Q: What does r2SCAN+rVV10 give for C16H6CuN8 (space group P-1)?
A: The density of states at the Fermi level is 0.086 per eV per atom.

Q: What does r2SCAN meta-GGA give for La3RhPt (space group P21/m, #11)?
A: The density of states at the Fermi level is 0.76 per eV per atom.

Q: What does r2SCAN meta-GGA give for LaCu3Ge (space group Cmcm, #63)?
A: The density of states at the Fermi level is 0.43 per eV per atom.

Task: estimate the r2SCAN meta-GGA result for MgFe4P12 (space group Im-3, #204).
Answer: density of states at the Fermi level 0.37 per eV per atom

Task: estimate the r2SCAN meta-GGA result for Ti (space group P6/mmm).
Answer: density of states at the Fermi level 0.74 per eV per atom

Task: estimate the r2SCAN meta-GGA result for CaRuGe2 (space group P21/m).
Answer: density of states at the Fermi level 0.41 per eV per atom

Task: estimate the r2SCAN meta-GGA result for YHfGe4 (space group Amm2, #38).
Answer: density of states at the Fermi level 0.25 per eV per atom

Task: estimate the r2SCAN meta-GGA result for Mg2ZrPd (space group F-43m, #216).
Answer: density of states at the Fermi level 0.16 per eV per atom

Task: estimate the r2SCAN meta-GGA result for CaNiPtSi2 (space group I-4m2).
Answer: density of states at the Fermi level 0.54 per eV per atom

Q: What does r2SCAN meta-GGA give for Nb3Mo5 (space group Im-3m, #229)?
A: The density of states at the Fermi level is 0.48 per eV per atom.

Q: What does r2SCAN+rVV10 give for PtTe2Se2 (space group C2/m, #12)?
A: The density of states at the Fermi level is 0.22 per eV per atom.

Task: estimate the r2SCAN meta-GGA result for LaRhIn2 (space group Cmcm, #63).
Answer: density of states at the Fermi level 0.40 per eV per atom

Q: What does r2SCAN meta-GGA give for Ba6Pd2AgAu (space group R3)?
A: The density of states at the Fermi level is 0.49 per eV per atom.

Q: What does r2SCAN meta-GGA give for V6AuGa (space group C2/m, #12)?
A: The density of states at the Fermi level is 0.76 per eV per atom.

Q: What does r2SCAN meta-GGA give for Sc2Pd4Au3 (space group C2/m, #12)?
A: The density of states at the Fermi level is 0.46 per eV per atom.

Q: What does r2SCAN meta-GGA give for La3Pd4In2 (space group C2/m, #12)?
A: The density of states at the Fermi level is 0.63 per eV per atom.